DFT results

Gd1 Mo4 Na5 O16 (I4$_{1}$/a)
functional: r²SCAN
shear modulus: 23.5 GPa
Young's modulus: 61.6 GPa
Poisson ratio: 0.31
density: 4.08 g/cm³
hydrostatic bulk modulus: 55.0 GPa
universal anisotropy index: 0.19

BaIrGa3 (Pm-3m)
functional: r²SCAN
shear modulus: 44.5 GPa
Young's modulus: 114 GPa
Poisson ratio: 0.28
density: 7.85 g/cm³
hydrostatic bulk modulus: 85.3 GPa
universal anisotropy index: 2.0

Nb1 Ni1 Ru1 (Amm2)
functional: r²SCAN
shear modulus: 93.3 GPa
Young's modulus: 248 GPa
Poisson ratio: 0.33
density: 10 g/cm³
hydrostatic bulk modulus: 244 GPa
universal anisotropy index: 0.46

Au1 B1 Ba2 Pd6 (R-3m)
functional: r²SCAN
shear modulus: 31.6 GPa
Young's modulus: 85.0 GPa
Poisson ratio: 0.35
density: 9.28 g/cm³
hydrostatic bulk modulus: 91.5 GPa
universal anisotropy index: 0.55

Al8 Cr4 Pr1 (I4/mmm)
functional: r²SCAN
shear modulus: 83.3 GPa
Young's modulus: 193 GPa
Poisson ratio: 0.16
density: 4.33 g/cm³
hydrostatic bulk modulus: 94.6 GPa
universal anisotropy index: 0.08

Al3 Nb12 W1 (Pmmm)
functional: r²SCAN
shear modulus: 62.0 GPa
Young's modulus: 167 GPa
Poisson ratio: 0.34
density: 8.19 g/cm³
hydrostatic bulk modulus: 177 GPa
universal anisotropy index: 0.52

Cu2 Rh1 Sc4 Zn1 (R-3m)
functional: r²SCAN
shear modulus: 45.0 GPa
Young's modulus: 118 GPa
Poisson ratio: 0.31
density: 5.72 g/cm³
hydrostatic bulk modulus: 102 GPa
universal anisotropy index: 0.28

V2GaSn2 (Cmce)
functional: r²SCAN
shear modulus: 69.1 GPa
Young's modulus: 169 GPa
Poisson ratio: 0.22
density: 7.62 g/cm³
hydrostatic bulk modulus: 100 GPa
universal anisotropy index: 0.07

VPt12Al3 (P4/mmm)
functional: r²SCAN
shear modulus: 100 GPa
Young's modulus: 265 GPa
Poisson ratio: 0.32
density: 17.4 g/cm³
hydrostatic bulk modulus: 250 GPa
universal anisotropy index: 0.18

Pt2HfSi (Cmcm)
functional: r²SCAN
shear modulus: 88.3 GPa
Young's modulus: 234 GPa
Poisson ratio: 0.33
density: 15.6 g/cm³
hydrostatic bulk modulus: 222 GPa
universal anisotropy index: 0.28

Ca1 Cu2 Mg1 P2 (P-3m1)
functional: r²SCAN
shear modulus: 46.9 GPa
Young's modulus: 119 GPa
Poisson ratio: 0.27
density: 4.20 g/cm³
hydrostatic bulk modulus: 79.5 GPa
universal anisotropy index: 1.6

Al1 Cu2 Pt1 (I-4m2)
functional: r²SCAN
shear modulus: 54.5 GPa
Young's modulus: 149 GPa
Poisson ratio: 0.37
density: 11.2 g/cm³
hydrostatic bulk modulus: 183 GPa
universal anisotropy index: 1.6

B6 Ba7 Ga1 O18 (R-3)
functional: r²SCAN
shear modulus: 27.1 GPa
Young's modulus: 71.8 GPa
Poisson ratio: 0.33
density: 4.89 g/cm³
hydrostatic bulk modulus: 66.7 GPa
universal anisotropy index: 0.18

Ca1 Ni5 Si2 (Immm)
functional: r²SCAN
shear modulus: 72.7 GPa
Young's modulus: 185 GPa
Poisson ratio: 0.27
density: 6.11 g/cm³
hydrostatic bulk modulus: 134 GPa
universal anisotropy index: 0.54

Cu1 S3 Sn2 Te1 (R-3m)
functional: r²SCAN+rVV10
shear modulus: 21.5 GPa
Young's modulus: 56.2 GPa
Poisson ratio: 0.31
density: 5.17 g/cm³
hydrostatic bulk modulus: 43.0 GPa
universal anisotropy index: 2.3

Bi2 Ca1 O6 Rh1 (P2$_{1}$/c)
functional: r²SCAN
shear modulus: 50.3 GPa
Young's modulus: 124 GPa
Poisson ratio: 0.23
density: 7.96 g/cm³
hydrostatic bulk modulus: 74.4 GPa
universal anisotropy index: 0.22